DFT results

SiO$_{2}$ (amorphous, dried, strained and exposed Si, free OH: 1.4/nm²), C atom (in C6H15O3Si; bonded to 2 H, O and C; one of 3 alike) of reacted Si(OEt)4 (split into C6H15O3Si (on O) and C2H5O (on Si)), 0.69 nm⁻² coverage
functional: HSE06 ΔSCF on r2SCAN+rVV10 geometries
remark: not checked against measurements; one small patch, and a learned potential made the glass; the surface is metastable, as it has a lower form; other products may be lower
core-level C 1s binding-energy shift (relative to C bonded to 2 H, O and C in gaseous Si(OEt)4): 0.35 eV